Simulation summary

Lu6MoSb2 (P-62m, no. 189) | r²SCAN+rVV10 | plasma frequency maximized over polarization directions: 1.23 eV | intermediate-to-minimum plasma frequency ratio: 1.5